Task: estimate the DFT-PBEsol result for Br<sub>6</sub>KNaTe in P312 (uniaxial strain ∥ [11-20]: +1%).
Answer: energy relative to the unstrained structure 0.083 meV atom⁻¹ and uniaxial stress (+ tensile, − compressive) 0.077 GPa

Task: estimate the r²SCAN+D3(BJ)-ATM result for 8H-carborundum in P6<sub>3</sub>mc (ε = +3% along [1-100], all other strain components zero).
Answer: energy relative to the unstrained structure 14.58 meV atom⁻¹ and uniaxial stress (+ tensile, − compressive) 14.85 GPa

Task: estimate the PET-OMAD-S (machine-learned potential) result for Mg2Pb3 in R-3m (+3.6% shear strain between [0001] and [11-20]).
Answer: energy relative to the unstrained structure 0.133 meV atom⁻¹ and shearing stress (τ) -0.001 GPa

Task: estimate the GFN1-xTB (tight binding) result for GeSi in R-3m ((0001)-plane biaxial strain: +1.5%, cell clamped out of plane).
Answer: energy relative to the unstrained structure 5.737 meV atom⁻¹ and mean biaxial stress (tension positive) 2.525 GPa

Task: estimate the rigid-ion Morse (force field) result for MgO<sub>2</sub>Zn in P-6m2 ((10-10)-plane biaxial strain: +3%).
Answer: energy relative to the unstrained structure 8.510 meV atom⁻¹ and mean biaxial stress (tension positive) 3.958 GPa

Q: What does DFT (r2SCAN) give for Ba<sub>2</sub>O<sub>6</sub>SeZn in Fm-3m ((001)-plane biaxial strain: +2.4%)?
A: The energy relative to the unstrained structure is 3.228 meV atom⁻¹ and the mean biaxial stress (tension positive) is 1.657 GPa.

Q: What does MACE-MPA-0 (machine-learned potential) give for TaSi2C3 in P3m1 (+2% uniaxial strain along [0001])?
A: The energy relative to the unstrained structure is 4.699 meV atom⁻¹ and the uniaxial stress (+ tensile, − compressive) is 6.450 GPa.

Q: What does OFR2 give for L12 TiPd3 in Pm-3m (+3% uniaxial strain along [111])?
A: The energy relative to the unstrained structure is 11.52 meV atom⁻¹ and the uniaxial stress (+ tensile, − compressive) is 8.491 GPa.

Task: estimate the PET-OMat-S (machine-learned potential) result for Mg3ZnO4 in R-3m (-0.5% uniaxial strain along [0001]).
Answer: energy relative to the unstrained structure 0.230 meV atom⁻¹ and uniaxial stress (+ tensile, − compressive) -1.488 GPa

Q: What does r²SCAN-L give for AuGa<sub>6</sub>La in P4/mmm ((100)-plane biaxial strain: -2%) (remark: doubtful)?
A: The energy relative to the unstrained structure is 5.642 meV atom⁻¹.

Task: estimate the DFT-PBEsol result for BeHg<sub>2</sub>Te<sub>4</sub>Zn in R3m ((10-10)-plane biaxial strain: +2.4%).
Answer: energy relative to the unstrained structure 8.216 meV atom⁻¹ and mean biaxial stress (tension positive) 1.829 GPa

Task: estimate the SevenNet-l3i5 (machine-learned potential) result for Mg2SiO4 in Cmc21 (+2.4% biaxial strain in the (001) plane, other dimensions held).
Answer: energy relative to the unstrained structure 10.95 meV atom⁻¹ and mean biaxial stress (tension positive) 7.494 GPa